Crystal & System & Theory & Mean Al charge state from Bader partitioning, positive for electron loss [e] & Mean Sc charge state from Bader partitioning, positive for electron loss [e] & Mean Lu charge state from Bader partitioning, positive for electron loss [e] & Mean N charge state from Bader partitioning, positive for electron loss [e] \\
\hline
zincblende Al0.83Sc0.17N with 16.7% Lu cation substitution & relaxed lattice parameters and positions (zero stress), one Al32Sc8Lu8N48 SQS, no configurational averaging & r²SCAN+rVV10 & 2.48 & 1.86 & 1.90 & -2.28 \\